Computed values

r²SCAN+rVV10 run on WSSe homobilayer with atomic sequence S-W-Se-Se-W-S from the bottom, stacked midway between AbA BcB and AbA CaC, 4 GPa out-of-plane compression, bottom-to-top site notation, anions capitalized (remark: not checked against measurements) finished: stacking energy (enthalpy) relative to AbA BcB = 33.88 meV per unit cell, interlayer separation measured between the facing planes of atoms = 3.062 Å
PBEsol ΔSCF on r²SCAN+rVV10 geometries run on clean (101)-oriented anatase-type TiO2 surface, surface Ti atom (bonded to 5 O, and to C of the adsorbate; 0.4 Å below the adsorbate-free surface's top heavy atom; one of 2 alike) beside the adsorbed product of the step AlMe2* → AlMe* + Me* (earlier: AlMe3 monomer dissociates at its bond to Me), surface concentration Γ = 0.86 nm⁻² (remark: its lab check passed, but had no case like this; the product may have lower forms; less sure for a transition metal in a compound) finished: Ti 2p3/2 binding energy shift relative to the substrate peak = -0.49 eV
r²SCAN+rVV10 run on hydroxyl-covered monoclinic HfO2(001) with 7.6 bridged OH groups per nm², band of the bend of OH bonded to two Hf (mixed with the bend of OH bonded to three Hf; the 4th highest in wavenumber of 4 such; one mode per cell) at the reacting site after the step O-H* + HfCl4 → O-HfCl3* + HCl, 1.1 nm² surface cell (remark: not checked against measurements; the product may have lower forms; less sure, as it couples to atoms that were held) finished: I_IR per cell (E ⊥ surface) = 5.1 km/mol
PBEsol run on α-In2Se3-type GaInSSe2 monolayer, atomic planes Se/Ga/S/In/Se from bottom to top, relaxed from a polar start, tetrahedral metal below and octahedral metal above (remark: not checked against measurements) finished: valence band edge E_v relative to the vacuum above the top surface = -6.124 eV, conduction-band minimum (CBM) measured from the upper-surface vacuum level = -5.641 eV
a mean-field microkinetic model on r²SCAN+rVV10//rev-vdW-DF2 (worse than guessing on published processes) run on thermal ALD of RuAl on Al-terminated RuAl(100) from Ru(C6H6)(chd), then Al(CH3CH(CH2)CH3)3, doses: 10 Pa for 2 s then 100 Pa for 10 s, with 5 s purges, chd: 1,3-cyclohexadiene (remark: this model missed its lab check; growth from the precursor alone may be false; the model has no sink for the precursor's carbon, so any that stays limits growth; the cycles deposit an excess of the co-reactant's metal; the co-reactant alone keeps depositing its own metal; not yet steady) finished: net growth per cycle of aluminum at a deposition temperature of 200 °C = 1300 atoms/nm², net growth per cycle of ruthenium at a deposition temperature of 200 °C = 0.00 atoms/nm², net growth per cycle of aluminum at a deposition temperature of 300 °C = 110000 atoms/nm², net growth per cycle of ruthenium at a deposition temperature of 300 °C = 0.00 atoms/nm²
r²SCAN+rVV10 with HSE06 band edges run on ordered GeSe0.25S0.75 [P-1, triclinic], Au at an interstitial site (Au_{i}), ordered phase of the alloy (remark: a lower state may be missing) finished: zero-phonon line (ZPL) for hole capture at q = -1 = 0.90 eV, relaxation energy E_rel (hole capture, initial charge -1) = 0.33 eV, mean phonon energy of the q → q + 1 hole-capture transition with q = -1 = 18 meV, lower-bound estimate of the Huang–Rhys parameter S for hole trapping in charge state -1 = 18.2, classical barrier for nonradiative hole capture in charge state -1 = 0.24 eV, spectral width of the emission at T = 300 K (h⁺ capture, initial q = -1) = 0.32 eV
non-spin-polarized r²SCAN+rVV10//rev-vdW-DF2 in VASP run on reaction HfH(NH2)(Cp)* → HfH(Cp)* + NH2* on HfN(100) (remark: the same calculation in rev-vdW-DF2 missed its lab check; these minima needn't be the lowest) finished: forward activation energy from the local minimum immediately preceding the transition state = 1.312 eV, transition-state energy relative to the local minimum just after it on the reaction path = 0.391 eV
r2SCAN run on amorphous In-Ga-Zn oxide (In:Ga:Zn = 1:4:1), In atom (with a share of the trapped electrons; neighbours O at 2.11, 2.30, 2.44 and 2.55 Å; nearest metal Ga at 2.75 Å; 3.47 Å from the defect) at interstitial H (charge -1; as a hydroxyl; nearest metals Ga at 2.5 Å, Zn at 2.7 Å, In at 2.7 Å, Ga at 3.0 Å and In at 3.0 Å) (remark: not checked against measurements; a learned potential made the glass; it may ionize in a larger cell; metals trap two of the electrons, and in HSE06 such forms are almost never as stable as charge +1; includes a lasting rearrangement of the glass; without the cell's charged background, about 0.2 eV higher per unit of positive charge; with the core hole its sign may differ) finished: initial-state In 1s core-level shift (CLS) from the mean In binding energy in the defect-free film = -0.04 eV, initial-state chemical shift of the In 1s XPS binding energy from the same atom's defect-free value = -0.43 eV